r²SCAN run on Heusler TiCo₂Al (Fm-3m), titanium-site tantalum, 1 out of 8 finished: lattice constant a = 5.817 Å, mean distance from the doped site to its 8 nearest neighbours = 2.526 Å, change in volume per atom = 0.940 %
r2SCAN+rVV10+SOC run on S1 Se7 Ta2 W2 (Pm), neutral selenium-site vacancy (site 7 of 7), 24-atom supercell, referenced to the pure elements (remark: doubtful: it includes the strain energy of another functional's geometry) finished: defect formation energy = 3.4 eV
HSE06+D3(BJ) run on 6R-TaSe2 (R3m) finished: density of states within about 0.4 eV of the Fermi level = 0.433 states/eV per atom
r²SCAN run on W5GeSi9 (I4mm), Nb substituting for W (site 1 of 5), 20% Nb finished: lattice constant a = 3.232 Å, lattice constant c = 39.64 Å, mean distance from the doped site to its 10 nearest neighbours = 2.667 Å, change in volume per atom = 1.606 %
r²SCAN run on C2 Sc4 Se1 Sn1 (P-6m2), neutral carbon-site vacancy, periodic cell with 32 atoms finished: density of states within about 0.4 eV of the Fermi level = 0.340 states/eV per atom
r²SCAN run on HfScZr6Sb4P4 (Cm) finished: density of states within about 0.4 eV of the Fermi level = 0.367 states/eV per atom, energy of mixing from HfZr3Sb2P2 and ScZr3Sb2P2 in the P3m1 structure = -2.853 meV/atom
MACE-MPA-0 (machine-learned potential) run on Nb2Co2GaAs (I-42d) finished: energy of formation = -0.4 eV/atom
BEEF-vdW run on Ag1 Mg5 Zn2 (Fmmm), zinc-site copper, 1 out of 8 finished: substitution energy = -0.1 eV
BEEF-vdW run on C1 Cr2 La1 Si2 (P4/mmm), neutral interstitial oxygen, 24-atom supercell, referenced to the pure elements (remark: doubtful: it includes the strain energy of another functional's geometry) finished: defect formation energy = -1.6 eV
LDA run on Co1 Ni4 Si10 (C2/m), silicon-site germanium (site 1 of 5), 1 out of 30 (remark: doubtful: it includes the strain energy of another functional's geometry) finished: substitution energy = 0.6 eV
r2SCAN-L run on Ga5 N2 P3 (Cm), neutral gallium-site vacancy (site 5 of 5), 30-atom supercell, referenced to the pure elements (remark: doubtful: it includes the strain energy of another functional's geometry) finished: defect formation energy = 3.1 eV
TM run on (110) C1 N2 Ti2 V1 surface (I4/mmm), d_slab = 8.3 Å (remark: doubtful: it includes the strain energy of another functional's geometry) finished: surface energy = 1.7 J/m2